{"compound": "Yb2Pt", "space_group": "Fddd", "method": "PBE", "formation energy per atom [eV atom⁻¹]": -0.79}
{"compound": "strontium iron tantalum oxide (Sr2FeTaO6)", "space_group": "P4/mbm, no. 127", "method": "r²SCAN+U", "mass density [g/cm^3]": 6.73, "ΔE vs. competing phases [meV per atom]": 14}
{"compound": "BaCrRuH6", "space_group": "C2/c", "method": "r2SCAN", "maximum altermagnetic splitting ΔE_max [eV]": 0.66, "avg. altermagnetic splitting ΔE_avg [eV]": 0.232, "energy of the lowest non-altermagnetic order relative to the lowest altermagnetic order [meV per magnetic atom]": 7.2}
{"compound": "barium lead iodide (BaPb2I6)", "space_group": "R-3m, no. 166", "method": "HSE06+D3", "calculated Eg^dir [eV]": 2.94, "mass density [g/cm^3]": 5.65, "ΔE vs. competing phases [meV per atom]": 60}
{"compound": "cobalt niobium fluoride (CoNbF6)", "space_group": "Fm-3m, no. 225", "method": "PBE", "total magnetic moment per atom [μB/atom]": 0.25}
{"compound": "B2 YAu", "space_group": "Pm-3m, no. 221", "method": "r2SCAN", "formation energy per atom [eV atom⁻¹]": -0.92}
{"compound": "HgSiTe3", "space_group": "C2/m", "method": "HSE06", "calculated Eg^dir [eV]": 0.96}
{"compound": "Ca6PtAg2", "space_group": "Immm", "method": "a learned potential, which relaxed it where DFT didn't", "volume V from ML-potential-only geometry optimization [A^3/atom]": 29.57, "ΔEf (MLIP-only relaxation) [eV atom⁻¹]": -0.317, "energy above hull after MLIP-only relaxation [meV per atom]": 46}
{"compound": "rubidium chromium fluoride (Rb2CrF6)", "space_group": "P-3m1, no. 164", "method": "r²SCAN+U", "remark": "the magnetic order is undecided", "total magnetic moment per atom [μB/atom]": 0.22}
{"compound": "zinc beryllium nitride (ZnBe2N2)", "space_group": "R-3m, no. 166", "method": "PBEsol", "calculated Eg^dir [eV]": 0.94}
{"compound": "rubidium telluride (Rb2Te)", "space_group": "Fddd, no. 70", "method": "r²SCAN+rVV10", "atomic volume [A^3/atom]": 41.3}
{"compound": "yttrium aluminum carbide (YAlC)", "space_group": "Cmcm, no. 63", "method": "r2SCAN", "mass density [g/cm^3]": 3.95, "ΔE vs. competing phases [meV per atom]": 178, "cohesive energy [eV atom⁻¹]": 5.44, "density of states at the Fermi energy [per eV per atom]": 0.19}